- AgCuLa2 [Amm2, orthorhombic]: GGA-PBEsol cell volume per atom 25.6 Å^3/atom
- Zr3CuZn2 [P4mm]: PBEsol+SOC theoretical VBM–CBM gap 0.00 eV
- ceria (CeO2) [Fm-3m], +1% biaxial strain in the (111) plane: HSE theoretical VBM–CBM gap 3.57 eV; vs measured: unstrained CeO2 (Fm-3m): band gap = 3.19 eV
- ordered Ca0.5Sr0.5F [C2/m, monoclinic]: HSE theoretical VBM–CBM gap 0.00 eV
- PbSbO2I [P21/m]: mBEEF CBM effective mass 0.66 m_0
- Cu2ZnZr [Fm-3m, cubic]: vdW-DF-C09 (remark: without LO-TO splitting) highest Γ-point phonon frequency 240 cm⁻¹
- Mg2O3Zn [I4/mmm, tetragonal], -1.6% axial strain in the [001] direction: GGA-PBEsol energy difference ΔE with respect to the unstrained lattice 1.922 meV per atom, stress along the uniaxial loading direction (positive for tension) -3.807 GPa
- HfO6Sn2 [P-31m, trigonal], -1.2% axial strain in the [0001] direction: HSE theoretical E_g (direct) 4.817 eV, energy difference ΔE with respect to the unstrained lattice 0.904 meV per atom, stress along the uniaxial loading direction (positive for tension) -1.987 GPa
- Ag4AlY [F-43m, cubic]: r²SCAN cell volume per atom 19.4 Å^3/atom
- CaGePt2Ti [I-4m2, tetragonal]: r²SCAN c-axis resistivity–mean free path product 16.97 10⁻¹⁶ Ω m²
- Hf2V4CN5 [P3m1]: PET-MAD-S 1.6 (machine-learned potential) K_0 271 GPa
- L12 Pd3Pt [Pm-3m, cubic], -1% (001) biaxial strain: optB86b-vdW cell volume per atom 14.9 Å^3/atom
- Ba2In3Mg [Cm, monoclinic], at 1.5 GPa: HSE12s+SOC theoretical VBM–CBM gap 0.00 eV
- MoRuV2 [P4/mmm, tetragonal]: GGA-PBEsol cell volume per atom 13.5 Å^3/atom
- ordered Sn0.125Ge0.25Si0.625 [Pmm2, orthorhombic]: GGA-PBEsol ΔE_f 0.07 eV atom⁻¹
- MgPb3PtTe5 [R3m, rhombohedral]: r²SCAN cell volume per atom 29.9 Å^3/atom